DFT results

RPBE on rescaled PBEsol geometries run on Ni (No. 225), foreign Au atom on the (111) crystal face, unreconstructed vicinal (557), A-type steps, 12.0 Å terraces, Au adatom attached to the step, one per 7.3 Å of step length finished: atomic magnetic moment of gold = 0.0 μB